Formula, Symmetry, Method, Result
NbMn2Pt9, P4/mmm, r2SCAN meta-GGA, V/N 15.2 Å^3/atom
InGaAs2, I-42d, r²SCAN+rVV10, electron effective mass m* 0.04 m_0
FrPbCl3, P4/mbm, r²SCAN+SOC, VB spin splitting 0.00 meV; linear spin-splitting coefficient for holes 0.00 eV Å; conduction-band spin splitting 0.00 meV; CB spin-splitting coefficient α 0.00 eV Å
SrNiIrCu, R3m, r2SCAN meta-GGA, total DOS at the Fermi energy calculated with SOC 0.46 per eV per atom
LaRh2AsP, P4/nmm, r2SCAN meta-GGA, free-carrier plasma energy without interband screening 3.29 eV; lowest of the three principal unscreened plasma energies 2.18 eV; energy of the lowest-lying plasmon 16.86 eV; quasi-static Q_LSPR (−ε_1/ε_2) at 633 nm 0.05; total solar absorptance of an opaque surface 49 %; light transmittance τ_v of a 10 nm layer 34 %
Eu3Pd4As4, Pmmm, r2SCAN meta-GGA, compression modulus 90 GPa
KAgF5, C2/m, r2SCAN meta-GGA, volume-normalized absorption cross section of a small nanosphere in water (400–700 nm) 33 μm²/μm³; volume-normalized absorption cross section of a small nanosphere in water (700–1350 nm) 2.2 μm²/μm³
LaIn2Bi3, Cmmm, r²SCAN+rVV10, average Bader volume of La 24.8 Å3; average Bader volume of In 26.7 Å3; average Bader volume of Bi 34.5 Å3